When KSr3N8 (P4/mmm) is calculated with r²SCAN+rVV10, the ρ is 3.68 g/cc, the energy relative to competing phases is 25 meV atom⁻¹, the cohesive energy of the solid is 4.35 eV per atom and the Fermi-level density of states is 0.30 per eV per atom.

When orthorhombic barium molybdenum oxide Ba$_2$MoO$_5$ (Pnma) is calculated with HSE06, the calculated smallest direct band-gap energy E$_g$,dir is 3.52 eV.

We ran r²SCAN+rVV10 on YRh2As (Pnma) and found that its ρ is 8.97 g/cc, its energy relative to competing phases is 33 meV atom⁻¹, its cohesive energy of the solid is 5.73 eV per atom and its Fermi-level density of states is 0.60 per eV per atom.

When rhombohedral lead mercury ruthenium oxide Pb$_3$HgRu$_4$O$_{14}$ (R$\bar{3}$m) is calculated with PBEsol (remark: the magnetic order is undecided), the site magnetic moment (max.) is 0.18 Bohr magnetons, the μ_0M_s is 0.04 T, the modulus of the electron spin polarization P(E$_F$) is 1 % and the min(E$_{non}$-FM) − E$_{FM}$ is 1 meV per magnetic atom.

We ran r²SCAN0 on triclinic platinum aluminum fluoride PtAl$_7$F$_{24}$ (P$\bar{1}$) and found that its calculated E$_g$ is 4.25 eV.

We ran r2SCAN on tetragonal Pt$_4$Cu$_2$ZnAl intermetallic (P4/mmm) and found that its ρ is 15.07 g/cc, its energy relative to competing phases is -6 meV atom⁻¹, its cohesive energy of the solid is 5.04 eV per atom and its Fermi-level density of states is 0.27 per eV per atom.

We ran r2SCAN on Ta7Nb2Bi2 (I4/mmm) and found that its formation energy per atom is -0.01 eV per atom.

We ran r2SCAN on TiGeSb (P4/nmm) and found that its net magnetization is 0.00 μB/atom.